Simulation summary

crystal; space group; system; functional; AMSET-calculated hole mobility μh at 600 K [cm2/V·s]; hole mobility μh at 600 K along the second-highest-mobility axis (AMSET) [cm2/V·s]; Fröhlich scattering fraction for holes in the impurity-free crystal at 600 K [%]; polar optical phonon scattering rate of holes in the pure crystal at 600 K [per ps]; μp from AMSET at 600 K and 10¹⁹ holes/cm³ [cm2/V·s]; AMSET-predicted p-type electrical conductivity at a carrier density of 10¹⁹ cm⁻³ and T = 600 K [S/cm]
V2NbCu7Li2Te12; No. 35; temperature: 600, bands: hse06, carriers: holes, doping: 19; AMSET without the carriers' screening of phonons (r2SCAN's bands fitted to HSE06's, with spin-orbit coupling); 41; 59; 92; 83.7; 34; 55
Lu2Y2C3; I213; temperature: 600, bands: hse06, carriers: holes, doping: 19; AMSET without the carriers' screening of phonons (r2SCAN's bands fitted to HSE06's, with spin-orbit coupling); 58; 58; 96; 92.7; 55; 89